Simulation summary

According to rev-vdW-DF2, the reaction SiH2Cl2* → SiH2Cl* + Cl* on Si-terminated NiSi2(111) precovered with 8.7 Cl per nm² (1.15 nm² cell) (remark: not checked against measurements; the surface itself rearranges; the layer rearranges into a higher form than its reference, and a lower one may exist) has a reaction energy with each species adsorbed separately of 1.70 eV.